First-principles data

PBEsol predicts that Ge9Si in I-4m2, no. 119 (+2.4% biaxial strain in the (001) plane) has a strain energy E_s of 9.336 meV atom⁻¹ and a mean in-plane stress (negative in compression) of 2.787 GPa.
LDA predicts that In7GaAs8 in Pm, no. 6 (-2.25% biaxial strain in the (001) plane, other dimensions held) has a strain energy E_s of 13.46 meV atom⁻¹ and a mean in-plane stress (negative in compression) of -3.697 GPa.
PBE+D3 predicts that AlOCl in Pmmn, no. 59 (+2% uniaxial strain along [100], other dimensions held) has a strain energy E_s of 3.594 meV atom⁻¹ and a uniaxial stress (+ tensile, − compressive) of 3.738 GPa.
SevenNet-l3i5 (machine-learned potential) gives Ag3Ni2In in P-6m2 (+1% biaxial strain in the (0001) plane) a strain energy E_s of 1.357 meV atom⁻¹ and a mean in-plane stress (negative in compression) of 1.260 GPa.
GFN1-xTB (tight binding) predicts that hcp Cu in P63/mmc (+2.4% biaxial strain in the (11-20) plane, other dimensions held) has a strain energy E_s of 7.357 meV atom⁻¹ and a mean in-plane stress (negative in compression) of 3.289 GPa.
PBE predicts that akimotoite (MgSiO3) (+1.5% biaxial strain in the (0001) plane) has a strain energy E_s of 6.522 meV atom⁻¹ and a mean in-plane stress (negative in compression) of 7.529 GPa.
PBEsol predicts that HfTiO4 in C2 (-2% biaxial strain in the (001) plane) has a strain energy E_s of 7.170 meV atom⁻¹ and a mean in-plane stress (negative in compression) of -4.626 GPa.
PBEsol gives HfSiS in P4/nmm (+1% biaxial strain in the (001) plane) a strain energy E_s of 3.165 meV atom⁻¹ and a mean in-plane stress (negative in compression) of 3.088 GPa.
LDA predicts that HfSSe in P3m1, no. 156 (-3% biaxial strain in the (0001) plane) has a strain energy E_s of 20.22 meV atom⁻¹ and a mean in-plane stress (negative in compression) of -4.798 GPa.
PBEsol predicts that HfZr2TiO8 in Cm, no. 8 (+0.75% biaxial strain in the (010) plane) has a strain energy E_s of 1.368 meV atom⁻¹ and a mean in-plane stress (negative in compression) of 2.369 GPa.
SevenNet-l3i5 (machine-learned potential) predicts that Co6TiSiGe5 in P6mm (+1.5% uniaxial strain along [0001]) has a strain energy E_s of 2.573 meV atom⁻¹ and a uniaxial stress (+ tensile, − compressive) of 4.253 GPa.
PBE+D3(BJ) gives sinoite (Si2N2O) (+2% biaxial strain in the (001) plane) a strain energy E_s of 7.614 meV atom⁻¹ and a mean in-plane stress (negative in compression) of 5.155 GPa.
CHGNet 0.3.0 (machine-learned potential) gives SiGe in Cm, no. 8 (-1.6% biaxial strain in the (001) plane) a strain energy E_s of 2.644 meV atom⁻¹ and a mean in-plane stress (negative in compression) of -1.340 GPa.
GFN1-xTB (tight binding) gives Ga3AlN4 in P3m1 (+2% uniaxial strain along [0001]) a strain energy E_s of 2.745 meV atom⁻¹ and a uniaxial stress (+ tensile, − compressive) of 3.407 GPa.
SevenNet-l3i5 (machine-learned potential) predicts that HgZnSeTe in R3m, no. 160 (-1% biaxial strain in the (10-10) plane) has a strain energy E_s of 1.117 meV atom⁻¹ and a mean in-plane stress (negative in compression) of -0.591 GPa.
MACE-MPA-0 (machine-learned potential) gives alpha-Sr3P2O8 (-0.8% biaxial strain in the (0001) plane) a strain energy E_s of 0.920 meV atom⁻¹ and a mean in-plane stress (negative in compression) of -1.403 GPa.